Calculated properties

Compound	System	Method	Remark	Minimum Sc-C distance from the antisite atom [Å]	Minimum Sc-Al distance from the antisite atom [Å]	Nearest-neighbour Sc-Sc distance of the antisite atom [Å]	Bader partial charge of the Sc antisite defect atom [e]	Hirshfeld spin moment of the Sc antisite atom [μB]	Voronoi atomic volume of the antisite Sc atom [Å3]
Sc substituting for Al at the coincidence interface of Al3Sc(111) with two sheets of graphene	most stable site, one antisite atom per 0.87 nm², matched at 3:16 surface cells, rotated by 30°, graphene strained by 1.8% and 1.8%	r2SCAN+rVV10	an idealized interface, with no sites tried inside the graphene	2.68	3.11	3.19	1.30	0.44	21.0